Simulation summary

trigonal Sc2Zr3N4 (space group P-3m1, #164), Bi at the Sc position, site fraction 1/8; LDA; near-Fermi-level density of states (DOS, window half-width ≈ 0.4 eV) 0.386 states/eV per atom
orthorhombic CaLaNiCu (space group Amm2, #38), (010) face, 7.9 Å slab; r²SCAN; surface energy γ 0.9 J/m2
monoclinic ordered Hf0.5Ti0.5Br2.5I0.5 (space group Cm, #8); SevenNet-0 (machine-learned potential) (remark: doubtful: it includes the strain energy of another functional's geometry); ΔE_mix vs. Amm2 Ti2Br5I and Amm2 Hf2Br5I -25.32 meV per atom
rhombohedral LiLa2FeO6 (space group R-3, #148), Ag at the Li position, site fraction 1/4; vdW-DF-cx (remark: not the ground state; doubtful: it includes the strain energy of another functional's geometry); substitution energy E_sub 4.8 eV